DFT results

formula  symmetry  system  theory  remark  result
Ni<sub>5</sub>AgSe  P4/mmm, no. 123  -  SevenNet-0 (machine-learned potential)  without LO-TO splitting  top zone-centre optical mode 238 cm-1
Ca<sub>3</sub>Sc<sub>2</sub>O<sub>7</sub>  I4/mmm, no. 139  on the lattice of Ba3Sc2O7  r²SCAN  -  R at 589 nm 1.601 %; n at 589 nm 1.258; extinction coefficient κ (λ = 589 nm) 0.124; n at 193 nm 1.923; extinction coefficient κ (λ = 193 nm) 1.188